DFT results

Si dangling bond with three N back-bonds plus an added O atom near the interface between Si3N4 and the polar faces of Al0.25Ga0.75N, N-face (000-1) Al0.25Ga0.75N/a-Si3N4 interface 2, 1.0 Å into the Si3N4 by HISS (remark: one site in one model; the site was built around H, so may be tight; a lower structure may be missing; the passivant also bonds to other atoms; not checked against measurements) => energy required to remove the O atom to a free neutral atom at fixed defect charge 0 5.55 eV, energy required to remove the O atom to a free neutral atom at fixed defect charge -1 8.03 eV, O removal energy referenced to the free atom at EF = Ev + Eg of Al0.25Ga0.75N (positive if bound) 8.03 eV